orthorhombic TiMo2ReS8 [#25] by PBE+D3(BJ) => lattice parameter a 3.186 angstrom, cell length b 11.67 angstrom, length of lattice vector c 5.524 angstrom, crystal density 5.520 g/cm³, mean NN distance 2.390 angstrom, smallest first-neighbour distance of rhenium 2.385 angstrom
orthorhombic Tm2Fe2CoGa9 [#63] by PBE => lattice parameter a 12.74 angstrom, cell length b 7.328 angstrom, length of lattice vector c 9.480 angstrom
monoclinic Ge4N4OS [#8], +1% [010] uniaxial strain by LDA => lattice parameter a 5.689 angstrom, cell length b 9.940 angstrom, length of lattice vector c 5.067 angstrom, crystal density 4.574 g/cm³, mean NN distance 1.838 angstrom, smallest first-neighbour distance of oxygen 1.761 angstrom
B20 NiSi [P213] by r2SCAN => lattice parameter a 4.465 angstrom, crystal density 6.477 g/cm³, mean NN distance 2.334 angstrom [experiment: NiSi (B31 (MnP type), Pnma): density 5.86 g/cm³]